Calculated properties

Formula, Symmetry, System, Theory, Remark, Result
amorphous SiO2 with 4.1 Si-CH3 per nm², -, "reaction Ru(tmm)(CO)3 → RuC7H6O3(CH3)* (in which the surface's Si-C bond parts, with what it took from the surface in brackets; Ru(tmm)(CO)3 = tricarbonyl(trimethylenemethane)ruthenium), 1.45 nm² cell, gas at 10 Pa", transition-state theory on rev-vdW-DF2//r2SCAN+rVV10, this method missed its lab check on sticking probabilities; may include the release of crowding strain; one patch of a glass that a learned potential made; the saddle may be that of another motion; the slab may have a lower form; with estimated vibrations, log10 of the forward rate constant from the adsorbed state (s⁻¹) at 250 °C -17.6
hexagonal gallium(III) nitride, -, "diffusion of interstitial boron, path: the lowest for long-range travel within one plane, charge +1", DFT (r2SCAN), a rival form or path lies close; not checked against measurements, "pressure derivative of the migration barrier, dE_m/dP -4.9 Å³; rate of change of the diffusion barrier with equibiaxial tensile strain in the (001) plane 273 meV/%; lowest (signed) strain coefficient of the migration energy among orientations, under uniaxial tension along [100] 52 meV/%; upper limit over orientations of the slope of hopping barrier versus tensile strain, uniaxial loading along [100] 173 meV/%"
formation of Ir(CH2CHCH2)2* and CH3CHCH2* from Ir(CH2CHCH2)3* and H* on the Si-terminated (011) facet of IrSi (unit cell with b < a < c), -, -, harmonic transition-state theory on optB88-vdW//rev-vdW-DF2, the same calculation in rev-vdW-DF2 missed its lab check on barriers; DFT didn't follow the whole path, "200 °C forward rate constant per site at unit coverages, log10(k/s⁻¹) 3.4; 300 °C forward rate constant per site at unit coverages, log10(k/s⁻¹) 5.2; 400 °C forward rate constant per site at unit coverages, log10(k/s⁻¹) 6.4; common logarithm of the rate constant of the back reaction in s⁻¹ per site, at 300 °C and unit coverages -6.3"
an O vacancy near the interface of amorphous Al2O3 on amorphous InGaZn4O7, -, "4.1 Å into the amorphous Al2O3 from interface 1, at a site bonded to 3 Al", hybrid DFT (HSE06), one site in one model; one charge is only metastable; not converged with the cell's size; this method missed its lab check, (+1/0) charge transition level above the VBM of amorphous InGaZn4O7 2.90 eV; energy from the +1/0 transition level up to the amorphous InGaZn4O7 CBM -0.43 eV; (+1/0) charge transition level above the VBM of amorphous Al2O3 2.99 eV; energy from the +1/0 transition level up to the amorphous Al2O3 CBM 2.45 eV
bare Ru(0001), -, "reaction HfCpCl3 → Hf(C5H5)Cl2* + Cl* (HfCpCl3 = trichloro(cyclopentadienyl)hafnium) at a full inhibitor layer of acetylacetone (enol) (bound by Hacac → C5H7O2* + ½ H2; 2.5 per nm²), less one molecule per cell,, 1.57 nm² cell", r2SCAN+rVV10, "an unconfirmed saddle; the inhibitors move aside, over an unknown barrier", Bader charge of the reacting Ru atom at the transition state -0.17 e; Bader charge of the reacting Hf atom at the transition state 2.22 e; Bader charge of the reacting Cl atom at the transition state -0.57 e
"Zn and Zr co-doped wurtzite GaN (25% and 25% of cation sites, respectively)", -, "zero external stress, single Ga24Zn12Zr12N48 SQS cell, concerted ferroelectric switching via layered hexagonal geometry", r2SCAN+rVV10, -, mean distance moved by the anions relative to the cations 1.164 Å; path-averaged dynamical charge of the anion -2.97 e
"aqueous conversion of [Bi(OH)(H2O)5]²⁺ (pentagonal pyramidal, singlet) to [Bi(OH)(H2O)4]²⁺ (square pyramidal, singlet)", -, reaction balanced with liquid water, ωB97M-V/SMD//B3LYP-D4 with no outer waters, not checked against measurements, ΔG° at 25 °C 4.6 kJ/mol
"bare Ge(100), with buckled dimers (p(2×2))", -, "surface Ge atom (bonded to 4 Ge, and to Hf of the adsorbate; 1.7 Å below the adsorbate-free surface's top heavy atom) beside the adsorbed product of the step Hf(NMe2)4 → Hf(NMe2)3* + NMe2*, coverage 0.78 per nm²", r2SCAN+rVV10, the product may have lower forms, min. Ge-Ge bond distance 2.45 Å; largest bond length d(Ge–Ge) 2.53 Å; surface–adsorbate Ge–Hf bond length 3.20 Å
two-atom system of uncharged Xe and Bi in free space, -, "lowest electronic state found, head-on collision, vs. center-of-mass energy", scalar-relativistic PBE0, "not checked against measurements; lacks spin-orbit coupling, which matters here", minimum internuclear distance at a collision energy of 1 eV 2.933 Å; minimum internuclear distance at a collision energy of 3 eV 2.426 Å; minimum internuclear distance at a collision energy of 10 eV 2.036 Å; minimum internuclear distance at a collision energy of 30 eV 1.707 Å; minimum internuclear distance at a collision energy of 100 eV 1.355 Å
gas-phase dissociative ionization e⁻ + Ta(SiMe3)F4 → TaF4 + SiMe3⁺ + 2 e⁻, -, -, B2GP-PLYP-D3(BJ)//ωB97X-D3(BJ), not checked against measurements, minimum energy thermochemically required for the reaction at 0 K 8.80 eV
"1.0×10²¹ cm⁻³ P-doped SiC (polytype 4H, P63mc, Si-site dopant fraction 2.08%)", -, "uncharged dopants in a regular array, each on a quasi-cubic site next to 4 carbon atoms, r2SCAN lattice as before doping, 3m symmetry at the dopant, SOC ignored", HSE06 on r2SCAN geometries, "this method missed its lab check; another form is close in energy, and other methods may prefer it", "calculated electron-induced band gap change in the pristine host (jellium model, equal carrier density) -0.034 eV; optical effective mass for the same electron doping modelled by a uniform neutralising background instead of dopants 0.416 m_e; intraband plasma frequency of the pure host at equal electron doping with a homogeneous neutralizing background 1.83 eV"
monoclinic HfO2, P21/c, "interstitial W, charge -3, spin 1/2, about C1 symmetry, nucleus: O with 4 Hf at 2.18 to 2.29 Å and 1 W at 2.23 Å, 2.23 Å from the atom with the most spin", PBEsol on HSE06 geometries, this charge is never the stable one, ¹⁷O Fermi contact term -48.6 MHz; uniaxial hyperfine constant b of the oxygen-17 nucleus (A∥ = a + 2b) -4.35 MHz; ¹⁷O NQCC -1.87 MHz; Voronoi atomic spin population ρ 0.034 electrons
pristine W(110), -, "surface W atom (bonded to H and 10 W; level with the adsorbate-free surface's top heavy atom) beside intact adsorbed acetone, adsorption density 0.88 nm⁻²", RPBE ΔSCF on r2SCAN+rVV10 geometries, "its lab check passed, but had no case like this", W 4f7/2 core-level binding energy relative to EF (calibrated against one experimental peak) 31.17 eV; ΔBE(W 4f7/2) vs. the substrate peak -0.23 eV
β-Si3N4(0001) with 6.0 NH2 and 6.0 NH per nm², -, "surface N atom (bonded to 2 H, and to O of the adsorbate; accepting an H bond from N; 0.6 Å above the adsorbate-free surface's top heavy atom) beside reacted atomic O (turned into H2NO (with NH2 from the slab, on Si)), coverage 0.67 per nm²", PBEsol ΔSCF on r2SCAN+rVV10 geometries, "its lab check passed, but had no case like this; other products may be lower; less sure, as electrons probably drifted into a level that the hole pulls down", N 1s XPS peak position on a binding-energy scale zeroed at the adsorbate-free surface's vacuum level and calibrated with one measured line 404.63 eV; ΔBE(N 1s) vs. the substrate peak 4.07 eV
Al2SiO5 on (0001)-oriented GaN, -, Ga atom (bonded to 1 H at 1.53 Å and 3 N at 1.95 to 1.98 Å; 0.9 Å into the GaN from the interface at the Ga face (0001) of GaN) in a stack, PBEsol ΔSCF on HSE06 geometries, atoms' shifts narrowly missed their lab check; one small model of the interface, Ga 2p binding energy shift relative to the average inside the GaN layer -0.22 eV; initial-state component of the gallium 2p chemical shift from the mean peak position inside the GaN -0.22 eV; final-state screening component of the Ga 2p XPS shift from the mean line in the bulk-like region of the GaN 0.00 eV
MgO (magnesia), "Fm-3m, cubic", "nitrogen in an interstitial position (N_i), q = -1", DFT (r2SCAN), "rough, as an atom is too loosely held to be harmonic", k_stretch(N–O) for the nearest O 27.3 eV/Å²; N–Mg bond-stretching stiffness for each of the 2 Mg atoms closest to N 13.3 eV/Å²; k_stretch(N–Mg) for the 3rd–4th nearest Mg 5.7 eV/Å²